Crystal & Space group & Case & Theory & E_vac − E_VBM [eV] & lab value \\
\hline
caesium auride (CsAu) & P6_3/mmc & (10-10) slab & r2SCAN meta-GGA & 4.65 & CsAu (Pm-3m): ionisation energy = 4 eV (photoemission threshold) \\
Sn2SrSb2 (0001) surface & R-3m & - & r2SCAN+rVV10 & 3.80 & - \\
Cs2Se2O7 (001) surface & P2_1 & - & r2SCAN meta-GGA & 6.82 & - \\
Ba3B19O7 (100) surface & C2 & - & r2SCAN meta-GGA & 5.51 & - \\
Mg2(CH2O2N)(BO3) & C2 & (10-1) slab & r2SCAN+rVV10 & 6.44 & - \\
Tl4In2Se5 & P4132 & (110) surface & r2SCAN+rVV10 & 4.56 & - \\
CsBC2O6 (110) surface & I-42d & - & r2SCAN meta-GGA & 7.62 & - \\
TaCsSeS2 (010) surface & Cmc2_1 & - & r2SCAN+rVV10 & 4.56 & - \\